When a Ga atom (bonded to 4 O; 3.64 Å from the defect) at an O vacancy (charge 0; the missing O was bonded to 1 In and 2 Ga; nearest metals In at 1.6 Å, Ga at 1.6 Å, Ga at 2.5 Å, Ga at 3.3 Å and Ga at 3.6 Å) in underdense amorphous InGaZnO4 of density 4.75 g/cm³ is calculated with r2SCAN (remark: not checked against measurements; a learned potential made the glass; includes a lasting rearrangement of the glass; with the core hole its sign may differ), the initial-state Ga 1s binding energy relative to the average for gallium in the defect-free film is -0.27 eV and the initial-state contribution to the Ga 1s binding energy shift, referenced to the same atom with no defect present is -0.13 eV.